At the r2SCAN+rVV10 level, a bilayer with GeBi2Te4 on top of MoSi2N4 shows a binding energy of 16.3 meV/Å², a spacing of 3.55 Å and an interface dipole of 0.134 eV. According to r2SCAN+rVV10, Nb7B6C3 (Cmmm) has a work of adhesion to Zn(0001) by r2SCAN+rVV10 of 1.77 J/m² and a wetting ratio with Zn(0001) by r2SCAN+rVV10 of 1.485. At the r2SCAN meta-GGA level, CuCdGaS3 (C222_1) (partner: Ag(001)) shows a work of adhesion to Ag(001) by r2SCAN of 0.70 J/m². At the r2SCAN+rVV10 level, Fm-3m Pt(110) on I-42d ZnGeP2(110) (remark: this method failed a lab check: work of separation) shows a work of separation of 3.13 J/m².